PBEsol on HSE06 geometries predicts that Co on C's site in C in Fd-3m (charge -2, spin 3/2, about Td symmetry, nucleus: Co with 4 C at 1.78 Å, part of the defect and with the most spin) (remark: not checked against measurements) has an e²Qq/h (⁵⁹Co) of 0.00 MHz.

DD-PBE0 on HSE06 geometries gives a Co substitutional on La in hexagonal La<sub>2</sub>O<sub>3</sub> in P-3m1, No. 164 (charge +1, spin 5/2, about C3v symmetry, nucleus: Co with 4 O at 1.79 to 1.84 Å, part of the defect and with the most spin) (remark: not checked against measurements) an e²Qq/h (⁵⁹Co) of 71.6 MHz.

r2SCAN on HSE06 geometries predicts that a Co substitutional on Al in wurtzite AlN (charge -2, spin 1, about C1 symmetry, nucleus: Co with 4 N at 2.06 to 2.14 Å, part of the defect and with the most spin) (remark: not checked against measurements) has an e²Qq/h (⁵⁹Co) of 23.3 MHz.